Simulation summary

At the r²SCAN+rVV10 level, CsK2Au3As2 (R-3m) shows a hole effective mass in the ab plane of 0.39 m0 and an effective hole mass along the crystallographic c axis of 1.5 m0.
At the DFT-r2SCAN level, BaLaZnNbO₆ (P1, No. 1) shows a m* of holes at 16° from the normal to (100) of 0.64 m0, a hole mass 16° off [01−1] of 0.99 m0 and a hole mass 3° off [011] of 11 m0.
At the DFT-r2SCAN level, Na₄ReO₅ (P-1, No. 2) shows a hole mass 9° off [011] of 11 m0, a hole mass 17° off [1−11] of 27 m0 and a hole mass 13° off [110] of 32 m0.
According to r²SCAN+rVV10, Cs₂Rb₅O₂Br₃ (I4/mmm, No. 139) has a hole effective mass in the ab plane of 1.1 m0.
At the r²SCAN+rVV10 level, LiScUSe₄ (Imma, No. 74) shows an effective mass of holes in the b direction of 0.88 m0, an effective hole mass along the crystallographic c axis of 5.6 m0 and a m_h* along a of 11 m0.
According to r²SCAN+rVV10, C14H18Cl2N2Pd (P-1) has a hole effective mass m_h* at 7° from [010] of 21 m0 and a hole mass 14° off [101] of 47 m0.
At the r²SCAN+rVV10 level, C₁₅H₁₂FN₃O₂ (P-1, No. 2) shows a hole effective mass at 5° from the a axis of 5.0 m0 and an effective mass of holes in the b direction of 34 m0.
At the DFT-r2SCAN level, Ba₅(BO₃)₃Cl (C222₁, No. 20) shows a m_h* along a of 2.2 m0, an effective mass of holes in the b direction of 5.0 m0 and an effective hole mass along the crystallographic c axis of 7.0 m0.
At the DFT-r2SCAN level, La₃TaO₇ (P-1, No. 2) shows a hole effective mass at 4° from the c axis of 4.7 m0, a hole effective mass at 3° from the normal to the ac plane of 6.6 m0 and a hole effective mass at 3° from the a axis of 14 m0.
According to DFT-r2SCAN, Gd₂O₂(SO₄) (C2/c, No. 15) has an effective mass of holes in the b direction of 1.6 m0 and an effective hole mass along the crystallographic c axis of 2.4 m0.
According to r²SCAN+rVV10, Na₂LiTlCl₆ (R3, No. 146) has a hole effective mass in the ab plane of 3.9 m0 and an effective hole mass along the crystallographic c axis of 20 m0.
At the r²SCAN+U+rVV10 level, CrBr2Cl (C2/m) shows a hole mass 6° off [101] of 1.6 m0, an effective mass of holes in the b direction of 1.8 m0 and a hole mass 7° off [10−1] of 5.0 m0.
According to DFT-r2SCAN, YScGeO₅ (C2/c, No. 15) has a hole effective mass at 4 degrees from the direction perpendicular to the ab plane of 0.81 m0, an effective mass of holes in the b direction of 4.3 m0 and a hole effective mass at 4° from the a axis of 4.9 m0.
At the r²SCAN+rVV10 level, RbVCl₆ (C2/m, No. 12) shows an effective mass of holes in the b direction of 1.1 m0, a hole effective mass at 4 degrees from the direction perpendicular to the ab plane of 3.0 m0 and a hole effective mass at 4° from the a axis of 6.3 m0.
According to DFT-r2SCAN, Ce₂BiCuS₅ (Pnma, No. 62) has an effective mass of holes in the b direction of 5.8 m0, an effective hole mass along the crystallographic c axis of 27 m0 and a m_h* along a of 38 m0.
According to r²SCAN+rVV10, PtI₂Cl₂ (Cmmm, No. 65) has a m_h* along a of 0.97 m0, an effective mass of holes in the b direction of 1.9 m0 and an effective hole mass along the crystallographic c axis of 2.4 m0.
At the r²SCAN+rVV10 level, Sr₆As₃P (P2₁/c, No. 14) shows a hole effective mass at 14° from the c axis of 1.7 m0, a m* of holes at 14° from the normal to (100) of 3.0 m0 and an effective mass of holes in the b direction of 3.4 m0.
At the DFT-r2SCAN level, Al₂(CN₂)₃ (R-3c, No. 167) shows a hole effective mass in the ab plane of 1.7 m0 and an effective hole mass along the crystallographic c axis of 3.2 m0.
At the r²SCAN+rVV10 level, SmAg(C₂O₄)(SO₄)·2H₂O (P2₁/c, No. 14) shows a hole mass 12° off [101] of 1.6 m0, a hole mass 5° off [10−1] of 3.0 m0 and an effective mass of holes in the b direction of 32 m0.
According to DFT-r2SCAN, Zn4MnOS4 (Cm) has a hole effective mass at 2° from the a axis of 1.6 m0, an effective mass of holes in the b direction of 2.2 m0 and a hole effective mass at 2 degrees from the direction perpendicular to the ab plane of 5.7 m0.
At the DFT-r2SCAN level, Li₃Mg₂NpS₆ (C2/m, No. 12) shows a m_h* along a of 2.9 m0, an effective mass of holes in the b direction of 17 m0 and an effective mass of holes along c* of 25 m0.
At the r²SCAN+rVV10 level, C₁₄H₁₆N₂O₆S₂ (P2₁/c, No. 14) shows an effective mass of holes in the b direction of 6.5 m0, a hole effective mass at 15° from the a axis of 17 m0 and a hole effective mass at 15 degrees from the direction perpendicular to the ab plane of 49 m0.
According to r²SCAN+rVV10, C10H16Cl2N4O3 (P-1) has a hole mass 2° off [011] of 3.5 m0.
According to r²SCAN+rVV10, β-platinum diiodide has a hole effective mass at 15° from the c axis of 1.4 m0, a m* of holes at 15° from the normal to (100) of 2.0 m0 and an effective mass of holes in the b direction of 4.8 m0.
At the r²SCAN+rVV10 level, TlPdScCl₆ (P312, No. 149) shows a hole effective mass in the ab plane of 3.9 m0 and an effective hole mass along the crystallographic c axis of 3.1 m0.
At the DFT-r2SCAN level, K₂PaMoO₆ (I4/mmm, No. 139) shows a hole effective mass in the ab plane of 2.8 m0.
At the r²SCAN+rVV10 level, Rb₃NpPu₂S₆ (C2/m, No. 12) shows a m_h* along a of 1.1 m0, an effective mass of holes in the b direction of 1.7 m0 and an effective mass of holes along c* of 43 m0.
At the r²SCAN+rVV10 level, Lu(HSeO₃)(SeO₃)·2H₂O (P2₁2₁2₁, No. 19) shows an effective mass of holes in the b direction of 3.3 m0, a m_h* along a of 5.7 m0 and an effective hole mass along the crystallographic c axis of 40 m0.
At the r²SCAN+rVV10 level, C₆H₁₈N₄O₆ (P2₁/c, No. 14) shows a hole effective mass at 5° from the c axis of 24 m0 and a m* of holes at 5° from the normal to (100) of 41 m0.
At the DFT-r2SCAN level, Hf2ON2 (P1) shows a hole mass 8° off [011] of 1.2 m0, a hole mass 15° off [110] of 1.7 m0 and a hole mass 14° off [1−11] of 4.5 m0.
According to r²SCAN+rVV10, MgBr₂·2H₂O (C2/m, No. 12) has a hole mass 12° off [10−1] of 0.80 m0 and a hole mass 25° off [101] of 1.5 m0.
According to DFT-r2SCAN, KPd₂F₅ (Pnma, No. 62) has a m_h* along a of 0.89 m0, an effective hole mass along the crystallographic c axis of 14 m0 and an effective mass of holes in the b direction of 29 m0.